crystal, symmetry, functional, remark, highest phonon wavenumber at q = 0 (without LO–TO splitting) [cm-1]
Ni₂Pt₂CoSi₄, No. 156, DFT (PBEsol), without LO-TO splitting, 428
MnInScSe₃, No. 63, DFT (PBEsol), not the ground state; without LO-TO splitting, 279
SnP2O6F2, P-3, DFT-LDA, without LO-TO splitting, 1079
RuPdF₆, No. 148, DFT (PBEsol), without LO-TO splitting, 555
Pb₂CaTe₃, No. 71, SevenNet-0 (machine-learned potential), without LO-TO splitting, 140
SnGe₄C, No. 8, DFT (PBEsol), without LO-TO splitting, 606
SrCa2Cu9, C2/m, DFT (PBEsol), doubtful: it relaxed to a cell whose proportions differ from the given one's by over 8%; without LO-TO splitting, 231
Ta₂TiC₂, No. 15, DFT (PBEsol), without LO-TO splitting, 727
Al₃Co₂Mn, No. 123, PET-OMat-S (machine-learned potential), without LO-TO splitting, 389
YLuO₄, No. 8, DFT (PBEsol), without LO-TO splitting, 893
Pt2Ni5, C2/m, MEAM (force field), without LO-TO splitting, 250
Mo₂W₄Ta₃, No. 164, EAM (force field), without LO-TO splitting, 210
Pt₃V₂, No. 139, MEAM (force field), without LO-TO splitting, 411
BiLuO₄, No. 15, DFT (PBEsol), without LO-TO splitting, 619
Pt₃Ba, No. 166, DFT (PBEsol), without LO-TO splitting, 170
NiMoAs, No. 189, DFT (PBEsol), without LO-TO splitting, 303
Cu₅Pt₇, No. 12, PET-OMat-S (machine-learned potential), without LO-TO splitting, 208
TiPd2Zn3, P4mm, DFT (PBEsol), without LO-TO splitting, 249
NiCo₂PdGe₂, No. 156, DFT (PBEsol), without LO-TO splitting, 295
Ga₂ZnMn₅, No. 139, r2SCAN meta-GGA, doubtful; without LO-TO splitting, 258
Ta2Pt, I4/mcm, EAM (force field), without LO-TO splitting, 189
RbCsBr₂F₂, No. 107, DFT (PBEsol), without LO-TO splitting, 291
Ga₂Cu₂Y, No. 129, PET-OMat-S (machine-learned potential), without LO-TO splitting, 245
VHfNbC3, P3m1, DFT (PBEsol), without LO-TO splitting, 662
Cu₉Ag, No. 12, EAM (force field), without LO-TO splitting, 248
MgLiCl₂Br, No. 11, DFT (PBEsol), without LO-TO splitting, 362
HfZrN2, P-6m2, DFT (PBEsol), without LO-TO splitting, 656
Ni₂Co₇Ir, No. 12, MACE-MPA-0 (machine-learned potential), without LO-TO splitting, 252
Au₄MgCa₂Sr, No. 166, DFT (PBEsol), without LO-TO splitting, 245
AuPd₈Fe₂, No. 12, EAM (force field), without LO-TO splitting, 213
MgK₂GeS₄, No. 121, DFT (PBEsol), without LO-TO splitting, 391
SnGe₄S₃Te₂, No. 160, DFT (PBEsol), without LO-TO splitting, 241